Simulation summary

r2SCAN meta-GGA run on LaRh₃Bi₂ [No. 11] finished: 400–700 nm absorption cross section per volume of a sphere in water in the small-particle limit = 16 μm²/μm³, 700–1350 nm absorption cross section per volume of a sphere in water in the small-particle limit = 6.4 μm²/μm³